- the gas-phase dissociation TaF5(AsH3) → TaF4(AsH3) + F: ωB97M-V//ωB97X-D3(BJ) (remark: not checked against measurements) energy required to break the bond at T = 0 K 6.13 eV
- gas-phase dissociation SnMeI3 → SnMeI2 + I: PBE0-D3(BJ)//ωB97X-D3(BJ) (remark: not checked against measurements) energy required to break the bond at T = 0 K 2.54 eV
- unimolecular decomposition of GeHI(g) to GeH(g) and I(g): B2GP-PLYP-D3(BJ)//ωB97X-D3(BJ) (remark: not checked against measurements) energy required to break the bond at T = 0 K 2.83 eV
- gas-phase dissociation Ga(EtCp)Me → Ga(EtCp) + CH3: B2GP-PLYP-D3(BJ)//ωB97X-D3(BJ) (remark: not checked against measurements) energy required to break the bond at T = 0 K 0.27 eV
- gas-phase dissociation Mo(EtCp)H2 → Mo(EtCp)H + H: r2SCAN-D4//ωB97X-D3(BJ) (remark: not checked against measurements; a ground state's spin is unsure) energy required to break the bond at T = 0 K 2.85 eV
- gas-phase dissociation Ir(MeCp)2 → Ir(MeCp) + MeCp: r2SCAN-D4//ωB97X-D3(BJ) (remark: not checked against measurements) energy required to break the bond at T = 0 K 4.44 eV
- Rh(C<sub>2</sub>H<sub>4</sub>)<sub>2</sub>(g) dissociating to Rh(C<sub>2</sub>H<sub>4</sub>)(g) and C<sub>2</sub>H<sub>4</sub>(g): PBE0-D3(BJ)//ωB97X-D3(BJ) (remark: not checked against measurements) energy required to break the bond at T = 0 K 1.52 eV
- the gas-phase dissociation BMe2(CH2tBu) → BMe(CH2tBu) + CH3: B2GP-PLYP-D3(BJ)//ωB97X-D3(BJ) (remark: not checked against measurements) energy required to break the bond at T = 0 K 4.20 eV
- gas-phase dissociation SnMe(NH2) → SnMe + NH2: CCSD(T)//ωB97X-D3(BJ) (remark: not checked against measurements) energy required to break the bond at T = 0 K 3.26 eV
- unimolecular decomposition of AsHI(g) to AsH(g) and I(g): r2SCAN-D4//ωB97X-D3(BJ) (remark: not checked against measurements) energy required to break the bond at T = 0 K 2.15 eV
- gas-phase dissociation MoCl2(OMe) → MoCl(OMe) + Cl: CCSD(T)//ωB97X-D3(BJ) (remark: not checked against measurements) energy required to break the bond at T = 0 K 4.19 eV
- unimolecular decomposition of LaOF(g) to LaF(g) and O(g): ωB97M-V//ωB97X-D3(BJ) (remark: not checked against measurements; spin-contaminated) energy required to break the bond at T = 0 K 7.26 eV
- gas-phase dissociation Mo(CO)2(CNMe) → Mo(CO)(CNMe) + CO, CNMe: methyl isocyanide: CCSD(T)//ωB97X-D3(BJ) (remark: not checked against measurements; some of this molecule's thresholds have a large triples correction; a ground state's spin is unsure) energy required to break the bond at T = 0 K 2.50 eV
- bond breaking in a free TeS molecule to give neutral Te and S atoms: PBE0-D3(BJ)//ωB97X-D3(BJ) (remark: not checked against measurements) energy required to break the bond at T = 0 K 3.41 eV
- SiH<sub>2</sub>(CF<sub>3</sub>)(g) dissociating to SiH<sub>2</sub>(g) and CF<sub>3</sub>(g): ωB97M-V//ωB97X-D3(BJ) (remark: not checked against measurements) energy required to break the bond at T = 0 K 2.56 eV
- bond breaking in a free InO molecule to give neutral In and O atoms: r2SCAN-D4//ωB97X-D3(BJ) (remark: not checked against measurements) energy required to break the bond at T = 0 K 3.48 eV
- gas-phase dissociation Si(iBu)Cl3 → Si(iBu)Cl2 + Cl: ωB97M-V//ωB97X-D3(BJ) (remark: not checked against measurements) energy required to break the bond at T = 0 K 4.86 eV
- the gas-phase dissociation Ta(SH) → Ta + SH: CCSD(T)//ωB97X-D3(BJ) (remark: not checked against measurements; a ground state's spin is unsure; an atom's spin-orbit lowering may be too small) energy required to break the bond at T = 0 K 3.23 eV
- gas-phase dissociation Sb(OMe)2 → Sb(OMe) + OCH3: r2SCAN-D4//ωB97X-D3(BJ) (remark: not checked against measurements) energy required to break the bond at T = 0 K 2.69 eV
- Fe(CO)<sub>5</sub>(g) dissociating to Fe(CO)<sub>4</sub>(g) and CO(g): ωB97M-V//ωB97X-D3(BJ) (remark: not checked against measurements; the double hybrid and the other functionals disagree; a ground state's spin is unsure) energy required to break the bond at T = 0 K 1.34 eV
- gas-phase dissociation SnMe(SiH3) → Sn(SiH3) + CH3: CCSD(T)//ωB97X-D3(BJ) (remark: not checked against measurements) energy required to break the bond at T = 0 K 2.28 eV
- In(NH<sub>2</sub>)(g) dissociating to In(g) and NH<sub>2</sub>(g): B2GP-PLYP-D3(BJ)//ωB97X-D3(BJ) (remark: not checked against measurements) energy required to break the bond at T = 0 K 3.06 eV
- gas-phase dissociation ZnMe(OEt) → Zn(OEt) + CH3: PBE0-D3(BJ)//ωB97X-D3(BJ) (remark: not checked against measurements) energy required to break the bond at T = 0 K 3.12 eV
- CF<sub>3</sub>CH<sub>2</sub>CHF<sub>2</sub>(g) dissociating to CF<sub>3</sub>CH<sub>2</sub>(g) and CHF<sub>2</sub>(g), parent molecule: 1,1,1,3,3-pentafluoropropane: ωB97M-V//ωB97X-D3(BJ) (remark: not checked against measurements) energy required to break the bond at T = 0 K 4.07 eV